Calculated properties

[DFT (r2SCAN)] TiMnAl2 (P4/mmm): d_NN(Mn–Al) = 2.66 angstrom, nearest-neighbour spacing d(Ti–Ti) = 2.80 angstrom
[DFT (r2SCAN)] EuAg5In (Pnma): net magnetic moment μ = 0.00 μB/atom
[r²SCAN+U] Mg2 Mn1 O6 Sb1 (P21/m, monoclinic): cell volume per atom = 10.4 Å3/atom
[r²SCAN+rVV10] C15H13IN2OS (P-1, triclinic): electron effective mass m* = 5.10 mₑ
[r²SCAN+rVV10] BaAg4Sb3 (barium silver antimonide) (P4/mmm, tetragonal): lightness (L*) = 71, CIELAB red-green coordinate a* = -3, b* value = -5, CIELAB chroma = 6
[r²SCAN+rVV10] Na3La2PuSe6 (C2/m): magnetic polarization J = 0.18 T
[r²SCAN+U] Rb3Pb2CoF9 (rubidium lead cobalt fluoride) (P-3m1, trigonal): ab-plane hole mass = 37 mₑ, hole effective mass along the c axis = 16 mₑ
[DFT (r2SCAN)] Y-Ni compound YNi12 (I4/mmm, tetragonal): log-log slope of magnetic moment versus volume = 1.23, bulk modulus under hydrostatic loading = 180 GPa
[r²SCAN+rVV10] C15H14CoN2O4 (P-1, triclinic): per-atom electron population of the occupied N(2p) states = 3.4, occupied N 2p band center relative to the valence band maximum = -5.36 eV, per-atom electron population of the occupied H(1s) states = 0.7, occupied H 1s band center relative to the valence band maximum = -6.48 eV, per-atom electron population of the occupied Co(3d) states = 7.2, occupied Co 3d band center relative to the valence band maximum = -1.82 eV
[r²SCAN+rVV10] C8H16Au2N8Pt (P-1): stiffness coefficient c11 = 35.7 GPa, stiffness coefficient c12 = 12.2 GPa, stiffness coefficient c13 = 9.3 GPa, stiffness coefficient c22 = 42.4 GPa, stiffness coefficient c23 = 8.8 GPa, stiffness coefficient c33 = 27.2 GPa
[r²SCAN+rVV10] Sr4BiI5 (strontium bismuth iodide) (C2/m, monoclinic): cell volume per atom = 44.0 Å3/atom
[DFT (r2SCAN)] Mn-Pt-Cu compound MnPt2Cu (P4/mmm, tetragonal): unsigned quadrupole coupling constant (QCC) of Cu = 7.99 MHz, highest Cu NQR frequency = 4.02 MHz
[DFT (r2SCAN)] Bi4V2O11 (bismuth vanadium oxide) (P2/c, monoclinic): d_NN(V–O) = 1.68 angstrom, d_NN(Bi–O) = 2.19 angstrom
[r²SCAN+rVV10] Er4Sb3 (erbium antimonide) (I-43d, cubic): stiffness coefficient c11 = 139 GPa, stiffness coefficient c12 = 46.5 GPa, stiffness coefficient c44 = 29.8 GPa
[DFT (r2SCAN)] BaMgZnSi2 (barium magnesium zinc silicide) (I-4m2, tetragonal): K_0 = 59 GPa
[DFT (r2SCAN)] Cu1 Ge2 P4 Si1 (I-42m, tetragonal): spectral reflectance R(λ) at 450 nm = 42 %, spectral reflectance R(λ) at 550 nm = 37 %, spectral reflectance R(λ) at 633 nm = 33 %, spectral reflectance R(λ) at 650 nm = 32 %
[r²SCAN+rVV10] K2HgBr4 (Pbam): Bader volume averaged over K sites = 21.1 Å3, Bader volume averaged over Hg sites = 22.5 Å3, Bader volume averaged over Br sites = 38.8 Å3
[r²SCAN+rVV10] Cl1 K1 Pa1 Te2 (P21/m, monoclinic): hull distance = 38 meV per atom, E_coh = 4.32 eV per atom, density = 5.01 g/cm^3, E_form (SOC) = -1.501 eV per atom
[DFT (r2SCAN)] Cr2IrN (chromium iridium nitride) (R3m, rhombohedral): Bader volume averaged over Cr sites = 8.9 Å3, Bader volume averaged over Ir sites = 17.7 Å3, Bader volume averaged over N sites = 9.1 Å3
[r²SCAN+rVV10 shifted to the HSE06 gap] Ba5Bi3O (barium bismuth oxide) (I4/mcm, tetragonal): refractive index for 589 nm light polarised normal to the c axis = 3.67, real part of the refractive index for E ∥ c at 589 nm = 3.99
[DFT (r2SCAN)] NiRhSi (nickel rhodium silicide) (Pnma, orthorhombic): density of states at the Fermi level = 0.63 per eV per atom
[DFT (r2SCAN)] CaMgZn17 (R3m): nearest-neighbour spacing d(Zn–Zn) = 2.54 angstrom, d_NN(Mg–Zn) = 3.04 angstrom, d_NN(Ca–Zn) = 3.14 angstrom
[DFT (r2SCAN)] Gd2ZnO4 (gadolinium zinc oxide) (C2/m, monoclinic): DOS effective mass m_d* of the conduction band = 0.55 mₑ, effective density of states at the conduction band edge at 300 K = 1e+19 cm⁻³, ΔE to next CB (same spin) = 0.76 eV, hole effective mass = 2.7 mₑ, density of states effective mass of holes = 4.0 mₑ, effective DOS N_v (T = 300 K) = 2e+20 cm⁻³
[DFT (r2SCAN)] NaCa4F10 (C2/m): V_zz at the Na nucleus = -1.23 ×10²¹ V/m², η of the EFG at Na = 0.96, unsigned quadrupole coupling constant (QCC) of Na = 3.08 MHz, highest Na NQR frequency = 1.76 MHz